Computed values

Task: estimate the OFR2 result for P1 Sn1 Sr1 (P4/nmm, No. 129).
Answer: density of states within about 0.2 eV of the Fermi level 0.270 states/eV per atom

Q: What does PBEsol give for AuIn2Ag2Sb (R-3m)?
A: The density of states within about 0.2 eV of the Fermi level is 0.349 states/eV per atom, the Drude plasma energy (mean over directions) is 6.034 eV, the Drude plasma energy (in the basal plane) is 6.078 eV, the Drude plasma energy (along c) is 5.944 eV, the resistivity times mean free path, ρλ (mean over directions) is 13.58 10⁻¹⁶ Ω m² and the resistivity times mean free path, ρλ (in the basal plane) is 13.24 10⁻¹⁶ Ω m².